compound & space group & theory & remark & result \\
\hline
Ba$_{2}$Sc$_{2}$O$_{5}$ & #55 & r²SCAN & - & aa component of the lattice thermal conductivity tensor at 300 K (BTE with r2SCAN force constants) 4.76 W/mK; lattice contribution to the thermal conductivity along b at 300 K (Boltzmann transport, r2SCAN meta-GGA) 3.84 W/mK; c-axis κ$_{lat}$ at 300 K from first-principles Boltzmann transport (r²SCAN) 3.95 W/mK; phonon MFP at 50% of cumulative κ$_{L}$ at 300 K from the Boltzmann transport equation with r2SCAN 26.9 nm; isotope-pure κ$_{ph}$ at T = 300 K, averaged over directions (BTE, r2SCAN) 4.19 W/mK; four-phonon scattering rate of heat-carrying phonons normalized to their total rate at 300 K (Boltzmann equation, r2SCAN functional) 5.2 % \\
Mg$_{3}$MoO$_{6}$ & #146 & HSE & - & magnetic moment 0.0 μB/atom \\
Ti$_{3}$SiO$_{8}$ & #215 & r²SCAN & - & formation enthalpy -3.1 eV/atom \\
Mg$_{4}$ZnO$_{5}$ & #87 & G0W0 with spin-orbit coupling & - & calculated band gap 6.3 eV \\
Mg$_{4}$AuSn & #62 & r²SCAN & - & formation enthalpy -0.3 eV/atom \\
Ca2La2MgTi3O12 & P1 & an optimally tuned hybrid with spin-orbit coupling & - & calculated band gap 4.3 eV \\
NbW & #65 & r²SCAN & - & elastic shear modulus 77 GPa; modulus of elasticity in tension 208 GPa \\
ZnTi$_{5}$N$_{6}$ & #12 & GGA-PBEsol & - & bulk modulus 282 GPa \\
BaGa$_{2}$SiS$_{6}$ & #1 & r²SCAN with independent particles and HSE06's gap & - & Abbe's number 20.1; spread in the absorption edge across light polarizations 0.20 eV; ε$_{∞}$ (IPA) 5.17; theoretical maximum solar cell efficiency for a film 500 nm thick 0.0 %; absorption coefficient at 589 nm 0.00 per μm \\
SrLuCuS$_{3}$ & #63 & AMSET (on r²SCAN's bands) & - & electron mobility (μ$_{e}$) in the PD 26.9 cm2/V·s; hole mobility in the photodiode 13.2 cm2/V·s \\
PrSmS$_{3}$ & #62 & r²SCAN+rVV10 & 4f moments left out & magnetic moment 0.0 μB/atom \\
ilmenite-type CuVO$_{3}$ & #148 & AMSET without the carriers' screening of phonons (r²SCAN's bands fitted to HSE06's, with spin-orbit coupling) & - & fraction of electron scattering due to polar phonons in the pure crystal at 900 K 87 %; AMSET n-type PF_best/PF_worst at 900 K and the optimal doping for the best axis 2.3; peak n-type thermoelectric power factor S²σ at 900 K along the most favorable axis, from AMSET 17.2 μW/(cm K²); σ (AMSET, n$_{e}$ = 10¹⁹ cm⁻³, T = 900 K) 3 S/cm; AMSET carrier mobility at an n-type doping level of 10¹⁹ cm⁻³ and T = 900 K 2 cm2/V·s \\